Formula, Space group, Case, Theory, Remark, Binding energy (positive for attraction) [eV]
cubic Cu, Fm-3m, "substitutional Mo-P pair (both on Cu sites), 108-site supercell, 3.58 Å apart, on lattice sites 3.57 Å apart, sharing 4 host neighbours", PBEsol on rescaled r2SCAN geometries, the same calculation in r2SCAN missed its lab check on indium's pairs in Cu and Ag, -0.103